Calculated properties

[GGA-PBE] ordered In₀.₈Ga₀.₂As₀.₆Sb₀.₄ [Cm]: ΔH_mix relative to In₅As₃Sb₂ (Cm) and Ga₅As₃Sb₂ (Cm) = 11.94 meV/atom